DFT results

According to r²SCAN, F_i in amorphous InGaZnO4 with a low mass density of 5.24 g/cm³ (fluoride site in the -1 state, F bound to 3 In (2.20, 2.30, 2.60 Å), EF at the CB edge, vs. ½F2) (remark: a learned potential made the glass; not checked against measurements; one site in one model) has a formation energy (charge -1) of -3.32 eV.

At the TASK on r²SCAN geometries level, SiGe (F-43m) with Ga on 0.926% of the Ge sites (2.2×10²⁰ cm⁻³) (ordered alloy, periodic array of neutral dopants, at the undoped r2SCAN lattice, no spin-orbit coupling) (remark: not checked against measurements) shows a number of free holes per dopant of 1.

According to LAK with a full core hole on r²SCAN geometries, an O atom (neighbours In at 2.09 Å (which has 5 O), In at 2.11 Å (6 O), In at 2.14 Å (6 O)) in a-InGaZnO (In:Ga:Zn = 3:1:1) (quenched, defect-free, sample ID 4, 1 eV broadening applied, energy calibrant: measured ZnO peak) (remark: not checked against measurements; a learned potential made the glass) has a peak cross-section of the O K-edge absorption (1st of 2 peaks) of 0.93 Mb and a peak cross-section of the O K-edge absorption (2nd of 2 peaks) of 0.91 Mb.

According to ωB97M-V//ωB97X-D3(BJ), the gas-phase dissociative ionization e⁻ + AlHMeCl → AlMeCl + H⁺ + 2 e⁻ (remark: not checked against measurements) has a thermochemical threshold energy at 0 K of 17.08 eV.

According to RPBE//r²SCAN+rVV10, a neutral Sb atom on Si's site in hydrogen-covered Si(001) (2×1 reconstruction, lateral strain −3.0%) (slab area 2.22 nm² per cell) (remark: r2SCAN+rVV10 missed its lab check; a state is metallic, and so sensitive to the k-mesh) has a segregation energy from the ninth atomic layer to the sixth atomic layer (negative if favourable) of 0.00 eV and a segregation energy from the ninth atomic layer to the top atomic layer, with that site's H gone to the gas as ½ H2 (negative if favourable) of -1.38 eV.

According to transition-state theory on r²SCAN+rVV10, (dimethylamino)trimethylsilane adsorbed on bare Ir(111) (1.02 nm² cell, gas at 10 Pa) has a log10 of the equilibrium fractional coverage by the intact molecule, ignoring reactions (250 °C) of -1.5.

According to r²SCAN+rVV10, a gain peak (mostly the twist of CH2 bonded to C and Si) in the infrared difference spectrum (after less before, reacting groups only, field normal to the surface, 20 cm-1 line width) of the step Si-H* + Si(nPr)(OMe)3 → Si-Si(nPr)(OMe)2* + MeOH on H-passivated Si(100)-2×1 surface made up of H–Si–Si–H dimers (supercell cross-section 1.2 nm²) (remark: not checked against measurements; this method's intensities are noisy on Si and Ge, and weak ones by twofold or more; the product may have lower forms) has an infrared intensity gained (per cell, as that of one line of the same height) of 5.1 km/mol.

According to rev-vdW-DF2, a parallel bilayer of MoSe2 on WSe2 in AbA CaC stacking (sites lettered from the bottom, anions in capitals, strained to a common lattice, doped by two symmetric gates, carriers at 300 K, atoms held fixed, steps are vacuum above minus below, each extrapolated to the plane midway between the outermost atoms) (remark: the same calculation in r2SCAN+rVV10 missed its lab check) has an electrostatic potential step with 3×10¹³ holes per cm² of -54.7 mV, an electrostatic potential step with 1×10¹³ holes per cm² of -12.2 mV, an electrostatic potential step with 0.3×10¹³ holes per cm² of 5.1 mV, an electrostatic potential step with no carriers of 13.2 mV, an electrostatic potential step with 0.3×10¹³ electrons per cm² of -0.6 mV and an electrostatic potential step with 1×10¹³ electrons per cm² of -30.6 mV.

At the rev-vdW-DF2 level, surface-bound Al(N(CH3)2)Cl2 on RuAl (100), Al-terminated (remark: this method missed its lab check on binding energies) shows a harmonic free energy of adsorption at 10 Pa (200 °C) of -1.42 eV, a harmonic free energy of adsorption at 10 Pa (300 °C) of -1.13 eV and a harmonic free energy of adsorption at 10 Pa (400 °C) of -0.84 eV.

At the HSE level, an O vacancy filled by one H in amorphous In-Ga-Zn oxide, In:Ga:Zn atomic ratio 2:1:2 (averaged over sites) (remark: a learned potential made the glass; not checked against measurements; in r2SCAN it would probably ionise first at some sites) shows a lowest single-hop barrier (charge +1, from H on metal to a hydroxyl) of 1.27 eV.

According to DFT-LDA, w-Ga0.75Sc0.25N:La with La at 2.08% of cation sites (zero pressure, one Ga35Sc12LaN48 SQS, single-domain state) (remark: not checked against measurements) has an elastic constant C11 of 291 GPa, an elastic constant C12 of 144 GPa, an elastic constant C13 of 123 GPa, an elastic constant C33 of 259 GPa and an elastic constant C44 of 74 GPa.

According to r²SCAN, 3C-SiC:Sb (F-43m, [Sb] = 1.8×10²¹ cm⁻³, 3.7% of C sites) (regularly spaced neutral dopants, constrained to the pristine r2SCAN cell, no SO coupling) (remark: not checked against measurements; the valence band edge is ill-defined) has a computed mean energy of the impurity band in the gap (above the valence band edge) of 0.36 eV, a computed bottom of the impurity band in the gap (above the valence band edge) of -0.05 eV, a computed top of the impurity band in the gap (above the valence band edge) of 0.72 eV, a filling of the impurity band in the gap of 100 %, a share on Sb of the impurity band in the gap of 33 % and a share on Sb's neighbors of the impurity band in the gap of 14 %.

According to r²SCAN, the 180° domain wall on (010) in polar orthorhombic (Pca21) HfO2 (with the tetragonal pattern reversed and the polar layers shifted by half a cell, at +1% biaxial strain across the polar axis) (remark: not checked against measurements; the cell's two walls differ; the path didn't fully converge; the true top may be higher) has a barrier for the whole wall to move one step (with oxygen staying in its cation tetrahedron) of 223.2 mJ/m².

At the CCSD(T)//ωB97X-D3(BJ) level, dissociative electron attachment to gas-phase SeH(SH) yielding Se(SH)⁻ + H (remark: not checked against measurements) shows a thermochemical threshold energy at 0 K of 0.88 eV.

According to r²SCAN, an O atom (bonded to 1 In and 2 Ga; 3.36 Å from the defect) at interstitial H (charge -1; as H on metal; nearest metals In at 1.7 Å, In at 2.0 Å, Ga at 3.2 Å, Ga at 3.5 Å and In at 3.5 Å) in amorphous In-Ga-O with In:Ga = 1:1 (remark: not checked against measurements; a learned potential made the glass; usually not the lowest form at this charge; includes a lasting rearrangement of the glass; without the cell's charged background, about 0.2 eV higher per unit of positive charge; with the core hole its sign may differ) has an initial-state O 1s binding-energy shift (relative to its element's mean in the defect-free film) of 0.36 eV and an initial-state O 1s binding-energy shift (relative to the same atom without the defect) of -0.15 eV.

At the HSE06 on r²SCAN+rVV10 geometries level, a 7-layer stack of WS2 in AbA BcB CaC AbA BcB CaC AbA stacking (sites lettered from the bottom, anions in capitals) (remark: not checked against measurements) shows a share of the conduction band minimum on layer 4 from the bottom of 0.00 %, a share of the conduction band minimum on layer 5 from the bottom of 0.00 %, a share of the conduction band minimum on layer 6 from the bottom of 0.00 % and a share of the conduction band minimum on layer 7 from the bottom of 0.00 %.

At the harmonic transition-state theory on optB88-vdW//rev-vdW-DF2 level, the dissociation of adsorbed Ta(C2H5)Cl4 into adsorbed TaCl4 and C2H5 on the Al-terminated Al3Ta(110) surface (remark: the same calculation in rev-vdW-DF2 missed its lab check on barriers; the program warned about an electronic state) shows a log10 of the backward rate constant in s⁻¹ (300 °C, per site at unit coverages) of 0.8.

At the HSE level, an O vacancy with added 2 H near the interface of amorphous SiO2 on amorphous InGaZnO4 (5.6 Å into the amorphous SiO2 from interface 1) (remark: one site in one model; the passivant doesn't stay bonded at the defect; binding against interstitial H probably comes from the glass's unlike sites, not an attraction; includes a wider rearrangement of the stack; an unsure charge correction; not checked against measurements) shows a binding energy (positive if bound) relative to 2 separate atoms of interstitial H 4.1 Å into the amorphous SiO2 (Fermi level at mid-gap of amorphous InGaZnO4) of 1.55 eV.

According to r²SCAN + spin-orbit coupling + Boltzmann transport with a constant mean free path, AuCa3 (space group Pnma, #62) (r2SCAN cell and atomic positions, with b > a > c) (remark: the same calculation in r2SCAN missed its lab check; a component's sign depends on the scattering that is assumed) has an ordinary weak-field Hall coefficient at 295 K (negative if electron-like) (field along a) of 2.73 ×10⁻¹⁰ m³/C, an ordinary weak-field Hall coefficient at 295 K (negative if electron-like) (field along b) of 4.49 ×10⁻¹⁰ m³/C, an ordinary weak-field Hall coefficient at 295 K (negative if electron-like) (field along c) of 1.40 ×10⁻¹⁰ m³/C and an ordinary weak-field Hall coefficient at 295 K (negative if electron-like) (averaged over directions) of 2.87 ×10⁻¹⁰ m³/C.

According to HISS, interstitial C in wurtzite AlN (space group P63mc) (net spin 2 μB at charge 0 and 1 μB at charge -1, in a metastable form at charge 0) (remark: the spin is unsure; this method missed its lab check) has a transition level above valence band (0/-1) of 4.10 eV and a transition level below conduction band (0/-1) of 2.52 eV.

According to GGA-PBEsol, S substituting for Ru at the coincidence interface of RuAl(110) with Si-terminated 3C-SiC(111) (one solute atom per 1.64 nm², matched at 13:20 surface cells, rotated by 16.1°, SiC strained by 0.8% and -1.3%) (remark: the same calculation in r2SCAN missed its lab check; an idealized interface, with no sites tried inside the SiC; includes a transfer of charge that parted faces wouldn't have) has a Rice-Wang change in the work of separation per solute atom (negative if embrittling) (solute on the SiC fracture surface) of -2.51 eV.

At the ωB97M-V/SMD//B3LYP-D4 level, the aqueous cleavage of the Ge-Ge bond of Ge(GeH3)(OH)2-GeH3 (a cluster model of germanium) by water (helped by H3PO4) (3 further explicit waters, etchant at 1 mol/L, direct path with no adduct) (remark: this method missed its lab check; ωB97M-V's barriers for Ge and SiGe are far above those from measured etch rates) shows a Gibbs energy barrier at 25 °C (largest rise from the reactants or any minimum reached first) of 142.9 kJ/mol, a log10 of the Eyring rate per bond in s⁻¹ (25 °C, 1 mol/L of etchant) of -12.2 and a log10 of the second-order Eyring rate constant per bond in L mol⁻¹ s⁻¹ (25 °C, dilute limit) of -12.2.

At the rev-vdW-DF2 level, the AbbA CaB stacking configuration of the parallel HfS2-on-GaS bilayer (site letters run upward, cations lowercase and anions uppercase, layers constrained to equal in-plane lattice constants) (remark: not checked against measurements) shows a computed band gap of 0.92 eV.

At the PBE0-D3(BJ)/SMD//B3LYP-D4 level, aqueous Si–Si hydrolysis of the silicon model cluster Si(SiH3)2(OH)–SiH3 (+6 explicit H2O, pure H2O, associative) (remark: this method missed its lab check; the change with temperature is unreliable) shows a log10 of the Eyring rate per bond in s⁻¹ (80 °C, in pure water) of -1.8 and a log10 of the Eyring rate per bond in s⁻¹ (160 °C, in pure water) of -1.0.